When surface decomposition of CH₃CH₂NCH₂* to CH₂CH₂NCH₂* + H* on the Al termination of Ni₂Al₃(101̄1) is calculated with rev-vdW-DF2 (remark: not checked against measurements), the reaction energy E_rxn, non-interacting separate adsorbates is 0.13 eV.